* Cu2Ge3O8 [C2/m]: r2SCAN+U shear modulus 79 GPa, Young's modulus 205 GPa
* Zn3Si2O7 [P21], temperature: 300: r2SCAN lattice thermal conductivity along c at 300 K by the Boltzmann equation in r2SCAN 5.74 W/(m K)
* (100)-oriented ordered Sn0.25Ge0.25Si0.5 surface [I-42d]: r2SCAN surface energy 1.06 J/m2
* Tl2Hg4AlBr3Cl6 [P1]: HSEsol, of the electrons alone, at long wavelengths birefringence 0.302, refractive index 1.913